Simulation summary

β-diniobium nitride was studied in PBEsol, where its density of states within about 0.2 eV of the Fermi level equals 0.389 states/eV per atom. Ru2WZn in Fm-3m (at 2.5 gigapascals) was studied in LAK, where its density of states within about 0.2 eV of the Fermi level equals 0.100 states/eV per atom.